| Compound | System | Theory | Remark | Volume per cation site [Å³] | Mean in-plane stress (positive if tensile) [GPa] |
|---|---|---|---|---|---|
| P42/nmc tetragonal Hf₀.₅Zr₀.₅O₂, Y on 6.25% of cation sites, compensating O vacancies on 1.56% of O sites | clamped to the polar phase's (001) plane at 0% biaxial strain, in its own lowest orientation, one quasi-random Hf15Zr15Y2O63 cell | r2SCAN+rVV10 | the tetragonal cell is distorted, and is tetragonal only on average | 33.87 | 1.2 |